Computed values

At the r2SCAN-D4//ωB97X-D3(BJ) level, gaseous Mo(NH3)⁻ (sextet, anion of: amminemolybdenum) (remark: the ion is at best metastable) shows an electronic energy of the octet relative to the sextet of 0.21 eV.